crystal, space group, measured, method, result
CsInO, Cmce, -, r²SCAN+rVV10, mean Bader charge (Cs) 0.77 e; mean Bader charge (In) 0.56 e; mean Bader charge (O) -1.33 e
pyrochlore NaSbO3, -, "NaSbO3 (R-3): refractive index = 1.75 (powder, commercial grade, about 95% pure)", r²SCAN shifted to the HSE06 gap, refractive index at long wavelengths 1.75; electronic permittivity 3.06; refractive index at 589 nm 1.78; Abbe number 35; onset of direct absorption at 1 per μm 4.43 eV; calculated onset above band gap 0.90 eV
MgCoZn12, "C2/m, monoclinic", -, DFT-r2SCAN, elastic constant (C46) -0.5 GPa
tetradymite (Bi14Te13S8), -, -, r²SCAN+rVV10, elastic constant (C15) 6.7 GPa
Al2V4O9, "C2/c, monoclinic", -, r²SCAN+U, distance to the next valence band of its spin 0.00 eV
Rh3Ga, Pmmn, -, DFT-r2SCAN, formation energy -0.3 eV/atom
BiInSn2Te4, "I-4m2, tetragonal", -, r²SCAN+rVV10, elastic constant (C11) 121 GPa; elastic constant (C12) 7.9 GPa; elastic constant (C13) 6.1 GPa; elastic constant (C33) 129 GPa; elastic constant (C44) 12.5 GPa; elastic constant (C66) 10.6 GPa
BaSrMgSbP, "Cmc21, orthorhombic", -, r²SCAN+rVV10, electron effective mass 0.39 m_e